DFT results

Q: What does r²SCAN+rVV10 give for a top Mg atom (originally bonded to 5 O) carrying 1 SCH3 (the surface has 1 H on its O atoms) on pristine MgO(100) surface (in-plane supercell area: 1.41 nm2)?
A: The Bader charge of the Mg atom is 1.74 e, the total Bader charge of the ligands is -0.76 e, the outward displacement of the Mg atom is 0.17 Å, the length of the Mg atom's shortest bond to the surface is 2.01 Å and the number of the Mg atom's remaining bonds to the surface is 5.